A Cd substitutional on Hf (CdHf) (14-fold site) in Hf3AlN (Cmcm) (1 in 18) was studied in OFR2 (remark: doubtful: it includes the strain energy of another functional's geometry), where its substitution energy equals 2.65 eV.
Within hybrid DFT (HSE06), Si substituting for P in CsPO2H2 (Pnma) (1 in 8) is found to have a substitution energy of 2.59 eV.
Re substituting for Ta in Sr2ScTaO6 (C2/m) (1 in 4) was studied in DFT (PBEsol) (remark: doubtful: two programs disagree under PBEsol), where its substitution energy equals 5.47 eV.
Within DFT (PBEsol), an As substitutional on N (AsN) (site 1 of 3) in Mg2TiSiN4 (Pmn21) (1 in 16) is found to have a substitution energy of 4.03 eV.